DFT results

[PBEsol] Li₃CuCl₄ (R3m, rhombohedral), Te_Cl defect (site 4 of 4), 1/16 substitution: substitution energy = 3.35 eV
[r2SCAN] ScPdGa₄ (P2₁/m, monoclinic), Zn_Ga defect (5-fold site), 1/16 substitution: substitution energy = 0.09 eV
[BEEF-vdW] NbVNi (Amm2, orthorhombic), Ta_V defect (site 1 of 3), 1/12 substitution (remark: doubtful: it includes the strain energy of another functional's geometry): substitution energy = 0.66 eV
[r2SCAN+rVV10] 3R β-CuCNS (R3m), Mo substituting for Cu, 1 in 8: substitution energy = 3.35 eV
[LDA] Mo5B2P (Fmmm), Ga substituting for B, 1 in 8 (remark: doubtful: it includes the strain energy of another functional's geometry): substitution energy = 2.30 eV
[HSE06] Hf₅TiC₃N₃ (P3m1, trigonal), Si_C defect (site 1 of 3), 1/9 substitution: substitution energy = 2.99 eV
[MACE-MPA-0 (machine-learned potential)] Ti₂Ni (Fd3̄m, cubic), Sn_Ni defect, 1/8 substitution: substitution energy = 0.50 eV
[r2SCAN] HfTa₂Cr₈Al (P3m1, trigonal), Zr_Ta defect (next to 12 Cr, 3 Hf and 1 Ta), 1/6 substitution: substitution energy = 0.56 eV